DFT-r2SCAN predicts that an In atom (bonded to 5 O at 2.05 to 2.28 Å) in In<sub>2</sub>O<sub>3</sub> with an amorphous structure (defect-free, quenched sample 2) (remark: such values missed their lab check, which had only other elements; a learned potential made the glass) has an indium-115 quadrupolar coupling C_Q of -145 MHz and an EFG tensor asymmetry of 0.65. r2SCAN with HSE06 band edges gives C on the Ti site in rhombohedral barium titanate (remark: the carriers may be the host's own; a charge may not be stable; the host's gap is unsure; the carriers probably lie mostly on the host's atoms) a (4+/0) defect level above the top of the valence band of 0.80 eV and a (4+/0) defect level below the bottom of the conduction band of 3.16 eV. DFT-r2SCAN predicts that interstitial oxygen in amorphous indium gallium zinc oxide (In:Ga:Zn = 3:1:1) (at a site where it rests at charge 0 as a peroxide ion, with O bonded to In at 2.26 Å, In at 2.29 Å, In at 2.31 Å, and O bonded to In at 2.27 Å, In at 2.28 Å, Fermi level at the conduction band minimum, against ½O2) (remark: a learned potential made the glass; not checked against measurements, and a related check on crystals missed; one site in one model) has a formation energy of the defect in the 0 charge state of 0.22 eV and a formation energy of the defect in the -2 charge state of 0.08 eV. optB88-vdW//r2SCAN+rVV10 predicts that the reaction O-H* + MoO2Cl2 → O-MoOCl2(OH)* at a full inhibitor layer of bis(dimethylamino)dimethylsilane (bound by SiMe2(NMe2)2 + H* → SiC4H12N* + C2H7N; 3.1 per nm²), less one molecule per cell, on amorphous Ta<sub>2</sub>O<sub>5</sub> with 4.7 OH/nm² (1.27 nm² cell) (remark: not checked against measurements; one patch of a glass that a learned potential made; other bonds change too; the slab has a lower form) has a transition-state energy relative to the separated reactants of 0.00 eV, an energy barrier with respect to the adsorbed state of 0.58 eV, a shift of the transition-state energy by the inhibitor, inhibited less uninhibited surface, each at its best site of 1.54 eV and an energy change of reaction from isolated reactants to adsorbed products of -0.85 eV.